DFT results

Calculations on ordered Mg₀.₆Hg₀.₄Se₀.₆Te₀.₄ (Cm) with PET-OMat-S (machine-learned potential) (remark: without LO-TO splitting) yield a top optical phonon of 284 cm⁻¹.
Calculations on Hf₂N₂Se (P6₃/mmc) (biaxial ε_∥ = +0.75%, (0001) plane) with PET-OMat-S (machine-learned potential) (remark: without LO-TO splitting) yield a top optical phonon of 652 cm⁻¹.